DFT results

At the r2SCAN+rVV10 on r2SCAN geometries level, an extra Ni atom in amorphous SnO2 (charge +2, Fermi level at mid-gap, mean over cells' lowest sites) (remark: not checked against measurements; a learned potential made the glass; charge or spin leaves the guest in some cells) shows an insertion energy relative to bulk Ni of -3.18 eV and a solution energy relative to an isolated Ni atom of -8.03 eV.